Within HSE06, Si2Te3 (space group P6122) is found to have a calculated bandgap energy of 2.25 eV. When Si2Te3 (P-31c) is measured, the band gap is 2.2 eV. trigonal MoYSbO7 (space group No. 147) was studied in HSE06, where its calculated bandgap energy equals 3.23 eV.